First-principles data

tetragonal Ag₂AlInSe₄ (I4̄, #82) was studied in r2SCAN with spin-orbit coupling, where its overall single-axis fraction of the VBM spin texture (r2SCAN) equals 50 %, its CB-edge spin splitting Δ_c from r2SCAN equals 0.000 meV, its linear-in-k spin-splitting parameter of the conduction band edge from r²SCAN equals 0.05 eV Å, its Rashba character of the spin texture around the conduction band minimum in r²SCAN equals 0.00 % and its valley splitting energy at the top of the valence band with the r2SCAN meta-GGA equals 0.000 meV.